Calculated properties

diamond cubic Si [Fd-3m], B on Si's site next to Ga on Si's site, charge -1, spin 1/2, about C3v symmetry, nucleus: Si with 4 Si at 2.36 to 2.40 Å, 3.63 Å from the atom with the most spin, mean of 3 alike; DD-PBE0 on HSE06 geometries (remark: probably depends on the cell's size); spin-up minus spin-down electron count in the atom's Voronoi cell 0.037 electrons
gaseous tris(methylcyclopentadienyl)scandium (Sc(MeCp)3), C atom (bonded to 3 H and C; one of 3 alike), isolated molecule; HSE06 ΔSCF on r2SCAN+rVV10 geometries (remark: its lab check passed, but lacked some of these elements); vacuum-referenced C 1s core-level binding energy calibrated against one experimental peak 290.52 eV; C 1s XPS peak shift in binding energy, referenced to C with 4 bonded H neighbours in CH4 vapour -0.32 eV
amorphous SiO2 surface bearing 4.1 OH groups per nm², reaction O-H* + HfCp(NMe2)3 → O-Hf(C5H5)(NMe2)2* + HNMe2 (HfCp(NMe2)3 = (cyclopentadienyl)tris(dimethylamido)hafnium) at a full inhibitor layer of 1,2,4-triazole (bound by triazole + OH* → C2H2N3* + H2O; 3.4 per nm²), less one molecule per cell,, at a gas pressure of 10 Pa, in a 1.45 nm² simulation cell; transition-state theory on ωB97M-V//r2SCAN+rVV10 (remark: not checked against measurements; from a constrained structure, not a true saddle; one patch of a glass that a learned potential made; the slab has a lower form; with estimated vibrations); Arrhenius activation energy of the reaction from the adsorbed state at 250 °C 0.33 eV; log10 of the surface reaction rate constant relative to the adsorbed state, k in s⁻¹, T = 250 °C 7.1; log10(k_rev/s⁻¹) at 250 °C 0.8; log10 of the reaction probability per surface collision at 250 °C -3.1
layered hexagonal phase of AlN with a gallium cation fraction of 50%, constrained to stay flat, fully relaxed Al24Ga24N48 supercell, one special quasi-random structure; r2SCAN+rVV10; unit-cell parameter a 3.295 Å; c-axis lattice parameter 4.415 Å
surface step CH3C* + O* → CH2C* + OH* on the (0001) face of ruthenium; r2SCAN+rVV10//rev-vdW-DF2 (remark: not checked against measurements); reaction energy relative to isolated adsorbed species, without coadsorbate interactions 0.63 eV
gaseous Zn(NEt2)2; PBE0-D3(BJ); dipole moment 0.01 D; HOMO energy, E_HOMO -5.58 eV; calculated H-L gap 5.37 eV; ZPE 723.9 kJ mol⁻¹; standard absolute molar entropy, 298 K 520 J/(mol K); harmonic ν̃ of the most intense IR band 2941 cm⁻¹
layered hexagonal phase of Al0.75Sc0.25N with a boron cation fraction of 8.33%, constrained to stay flat, fully relaxed Al32Sc12B4N48 supercell, one special quasi-random structure; HSE06 on r2SCAN+rVV10 geometries (remark: not checked against measurements); ΔE vs. wurtzite (B4) 156.3 meV per formula unit
amorphous Si3N4 with 4.3 NH2 and 4.3 NH per 100 Å² of surface, reaction [C2H3O2]* + Hf(MeCp)2Me2 → Me* + [C2H3O2]Hf(MeCp)2Me (Hf(MeCp)2Me2 = dimethylbis(methylcyclopentadienyl)hafnium) at a full inhibitor layer of acetic acid (bound by AcOH + NH2* → C2H3O2* + NH3; 4.3 per nm²), at a gas pressure of 10 Pa, in a 1.16 nm² simulation cell; transition-state theory on HSE06-D3(BJ)//r2SCAN+rVV10 (remark: not checked against measurements; an unconfirmed saddle; its edge-sharing tetrahedra may be unusually reactive; one patch of a glass that a learned potential made; the slab has a lower form; with estimated vibrations); Arrhenius activation energy of the reaction from the adsorbed state at 250 °C 2.59 eV; log10 of the surface reaction rate constant relative to the adsorbed state, k in s⁻¹, T = 250 °C -13.6; log10(k_rev/s⁻¹) at 250 °C -18.3; log10 of the reaction probability per surface collision at 250 °C -23.6
protonolysis channel of the gas-phase NbCl5 + HN(CH3)2 reaction leading to Nb(N(CH3)2)Cl4 + HCl; ωB97M-V//ωB97X-D3(BJ); transmission coefficient κ (Eckart tunneling, highest TS, 100 °C) 1.3; transmission coefficient κ (Eckart tunneling, highest TS, 200 °C) 1.2; transmission coefficient κ (Eckart tunneling, highest TS, 300 °C) 1.1; transmission coefficient κ (Eckart tunneling, highest TS, 400 °C) 1.1
monoclinic HfO2(-111) hydroxylated to 2.3 bridged and 2.3 terminal OH groups/nm², C atom (bonded to 2 H and 2 C) of intact adsorbed (2,4-dimethylpentadienyl)(ethylcyclopentadienyl)ruthenium, adsorption density 0.76 nm⁻²; HSE06 ΔSCF on r2SCAN+rVV10 geometries (remark: not checked against measurements); core-level C 1s binding-energy shift (relative to C bonded to 2 H and 2 C in gaseous Ru(EtCp)(dmpd)) -0.36 eV
gas-phase reaction HfCpCl3 → HfCpCl2 + Cl; a collision-limit estimate on CCSD(T)//PBE0-D3(BJ) with Lindemann falloff (remark: not checked against measurements); log₁₀ k_ub (s⁻¹), upper bound at T = 300 °C and p(N2) = 100 Pa -26.3
InGaZnO4 (amorphous, quench rate = 270 K/ps), O atom (bonded to 1 In, 1 Ga and 2 Zn at 1.84 to 2.46 Å), undefected host, quenched structure no. 2; HSE06 on r2SCAN geometries (remark: such values missed their lab check; a learned potential made the glass); C_Q(¹⁷O) 3.12 MHz
clean (110) facet of Mo, reaction [C2H3O]* + Hf(NMe2)4 → NMe2* + [C2H3O]Hf(NMe2)3* (Hf(NMe2)4 = tetrakis(dimethylamido)hafnium) at a full inhibitor layer of acetic acid (bound by AcOH → C2H3O* + O* + ½ H2; 3.9 per nm²), at a gas pressure of 10 Pa, in a 1.54 nm² simulation cell; transition-state theory on r2SCAN+rVV10 (remark: not checked against measurements; with estimated vibrations); log10 of the prefactor of the reaction from the adsorbed state in s⁻¹ at 250 °C 9.1; log10 of the surface reaction rate constant relative to the adsorbed state, k in s⁻¹, T = 250 °C 2.3
free-standing (100) slab of monoclinic (P21/c) ZrO2 with 6 cation layers, NH3 adsorbed on both faces, 1 per 28 Å² on each; HSE06 on r2SCAN+rVV10 geometries (remark: this method missed its lab check; sensitive to the arrangement of H; the k-mesh can miss a band edge); ionisation energy I from bulk E_v (mean of top and bottom faces) 6.55 eV
Si–Ge bond cleavage in Si(OH)3-GeH3 (a cluster model of SiGe) by OH⁻ in aqueous solution, explicit solvation by 3 further H2O, 1 mol dm⁻³ etchant, by an associative mechanism; ωB97M-V/SMD//B3LYP-D4 (remark: this method missed its lab check); G_rel of the reactant complex (RC) at 25 °C, with the infinitely separated reactants set to zero -15.6 kJ mol⁻¹; free energy of TS1 (Si–O formation with H transfer) relative to the isolated reactants at 25 °C 35.8 kJ mol⁻¹; free-energy difference at 25 °C (first intermediate, an adduct, minus separated reactants) 1.8 kJ mol⁻¹; ΔG_TS2 relative to the free reactants (Si-Ge breaking, T = 25 °C) 1.9 kJ mol⁻¹; G(INT2) − G(separated reactants) at 25 °C (bond broken, new group on the center) -46.3 kJ mol⁻¹; Gibbs free energy of TS3 (H transfer) relative to the separated reactants at 25 °C -26.5 kJ mol⁻¹
the gas-phase dissociative electron attachment e⁻ + InCl2(NH2) → InCl2 + NH2⁻; CCSD(T)//ωB97X-D3(BJ) (remark: not checked against measurements); thermodynamic threshold energy at 0 K 2.26 eV
C16 Zr2Ni [I4/mcm], r2SCAN structure; r2SCAN meta-GGA; a-axis ρ₀λ figure of merit in the constant-mean-free-path approximation 13.9 ×10⁻¹⁶ Ω m²; ρ₀λ product along c (constant mean free path approximation) 17.1 ×10⁻¹⁶ Ω m²; ratio λ/⟨σ⟩ of mean free path to direction-averaged conductivity (constant λ) 14.8 ×10⁻¹⁶ Ω m²
4-atom titanium cluster supported on bare β-Mo2N(001), minimum-energy configuration found, non-reacted with the surface; DFT (PBEsol) (remark: the same calculation in r2SCAN+rVV10 missed its lab check; rests on an intact structure that is metastable against reacting with the surface); energy gain per atom on clustering of isolated adatoms (positive if clustering is favourable) 0.56 eV; energy to remove one atom from the cluster as an isolated adatom 1.19 eV; formation energy per atom relative to the bulk metal 0.12 eV; E_bind per atom, free-atom reference (positive = stable) 5.71 eV; energy to split into supported clusters of 2 and 2 atoms 1.44 eV
δ-Ni2Al3, crystal structure from r2SCAN; LAK; average Fermi velocity 8.40 ×10⁵ m/s
Si–O bond cleavage in Si(OSiH3)F2-OSiH3 (a cluster model of SiO2) by OH⁻ in aqueous solution, explicit solvation by 3 further H2O, 1 mol dm⁻³ etchant, by an associative mechanism; PBE0-D3(BJ)/SMD//B3LYP-D4 (remark: this method missed its lab check); G_rel of the reactant complex (RC) at 25 °C, with the infinitely separated reactants set to zero 37.6 kJ mol⁻¹; free energy of TS1 (Si–O formation with H transfer) relative to the isolated reactants at 25 °C 41.4 kJ mol⁻¹; Gibbs energy of the addition intermediate at 25 °C measured from the isolated reactants -46.1 kJ mol⁻¹; ΔG_TS2 relative to the free reactants (Si-O breaking, T = 25 °C) 15.6 kJ mol⁻¹; free energy of the product complex with respect to the isolated reactants at 25 °C -34.8 kJ mol⁻¹
clean TiN(100) surface, Si atom (bonded to H and 3 C) of intact adsorbed SiHMe3, adsorption density 0.86 nm⁻²; r2SCAN ΔSCF on r2SCAN+rVV10 geometries (remark: not checked against measurements); initial-state part of the Si 2p3/2 shift (relative to Si bonded to H and 3 C in gaseous SiHMe3, after adding the adsorbate-free surface's work function) 0.82 eV
N dopant at the O site of amorphous In-Ga-O with cation ratio In:Ga = 1:1, O site originally coordinated by Ga (1.81 Å) and two In (2.05 and 2.21 Å); HSE06 (relaxed in HSE06) (remark: a learned potential made the glass; not checked against measurements, and a related check on crystals missed; one site in one model); trap depth E_c − E_t (1+/0) 0.74 eV; trap depth E_c − E_t (0/1-) 0.93 eV; trap level E_t − E_v (1+/1-) 1.81 eV; trap level E_t − E_v (1+/0) 1.91 eV; trap level E_t − E_v (0/1-) 1.72 eV
gaseous Ga(tBu), name: (tert-butyl)gallium; binary-encounter-Bethe (BEB) theory on Hartree-Fock orbitals with an ωB97M-V threshold (remark: not checked against measurements); total EI cross section (50 eV) 13.9 Å²; total EI cross section (70 eV) 14.5 Å²; total EI cross section (100 eV) 14.0 Å²; total EI cross section (200 eV) 11.0 Å²; total EI cross section (500 eV) 6.57 Å²; total EI cross section (1000 eV) 4.05 Å²
reaction AlH3Cl* + RhCl2* → AlH2Cl* + RhHCl2* on the Al/Rh-terminated RhAl(110) surface; r2SCAN+rVV10//rev-vdW-DF2 (remark: this method puts whole depositions too far uphill); reaction energy relative to isolated adsorbed species, without coadsorbate interactions -0.27 eV
third transition state in the aqueous cleavage of the Si-O bond of Si(OH)3-OGe(OH)3 (a cluster model of SiGe's oxide) by HF, 3 further explicit waters, etchant at 1 mol/L, associative path; at this point: Si-O breaks; B3LYP-D4/C-PCM; distance between the central Si and the leaving O 2.203 Å; absolute value of the imaginary frequency 110 cm⁻¹
homogeneous gas reaction of RhCl(CO)2 with N2O yielding RhOCl(CO)2 and N2 by transfer of an oxygen atom; ωB97X-D3(BJ); reaction entropy ΔS_r (298 K, 1 bar) 9.7 J/(mol K); zero-point energy correction to the reaction enthalpy -11.2 kJ mol⁻¹
reactant complex of the gas-phase abstraction Ru(CH2CHCHCH2)(PhEt) + OH → Ru(cyclo[C(CHCH3)CHCHCHCHCH])(CH2CHCHCH2) + H2O, doublet; PhEt: ethylbenzene; ωB97X-D3(BJ) (ωB97X-V for some structures); S − ΣS(free reactants) at 298 K, 1 bar -119.9 J/(mol K)
O-Ru(EtCp)* on amorphous Ta2O5 (4.7 OH nm⁻²) formed from Ru(EtCp)2 and O-H* by EtCpH elimination, reaction Ru(EtCp)* + H2 → RuH(EtCp)* + H* (with that H on an atom that held the fragment), at a gas pressure of 10 Pa, in a 1.27 nm² simulation cell; transition-state theory on HSE06-D3(BJ)//r2SCAN+rVV10 (remark: not checked against measurements; one patch of a glass that a learned potential made; the adsorbed molecule has a nearly broken bond; the slab has a lower form); Arrhenius activation energy of the reaction from the adsorbed state at 250 °C 1.23 eV; log10 of the surface reaction rate constant relative to the adsorbed state, k in s⁻¹, T = 250 °C 1.1; lg(r_f / s⁻¹) per site, reverse reaction excluded, T = 250 °C -5.1
the reaction SiF3N(CH3)2* → SiF2N(CH3)2* + F* on Mo/Si-terminated tetragonal MoSi2(110); harmonic transition-state theory on rev-vdW-DF2 (remark: this method missed its lab check on barriers; DFT didn't follow the whole path); base-10 logarithm of the forward reaction rate constant in s⁻¹ at 200 °C 8.0; base-10 logarithm of the forward reaction rate constant in s⁻¹ at 300 °C 8.7; base-10 logarithm of the forward reaction rate constant in s⁻¹ at 400 °C 9.2; log10(k_rev/s⁻¹) at 300 °C, per site at unit coverages 3.7; log10 of the reactive sticking coefficient at 300 °C -3.7
hydrogen interstitial impurity at the Σ3 (112)[1-10] symmetric tilt grain boundary of CsCl-type NiAl, area per solute atom of 0.80 nm²; r2SCAN meta-GGA (remark: not checked against measurements); ΔE_seg for the preferred segregation site, vs an interstitial site in bulk NiAl (<0 = bound) -0.36 eV
disordered RuO2 layer on Ru(0001), with 3.8 OH per nm² (a model of ruthenium's native oxide), reaction pyridine → C5H4N* + H* (by C-H scission), 1.57 nm² cell; r2SCAN+rVV10 (remark: one patch of a glass that a learned potential made); Bader charge on the reacting Ru atom in the transition state 1.30 e; Bader charge on the reacting O atom in the transition state -0.87 e; Bader charge on the reacting C atom in the transition state 0.30 e; Bader charge on the reacting H atom in the transition state 0.39 e
gas-phase reaction V(nPr)4 → V(nPr)3 + nPr; PBE0-D3(BJ); BDE_298 183.6 kJ mol⁻¹; ΔrS(298 K, 1 bar) 185 J/(mol K)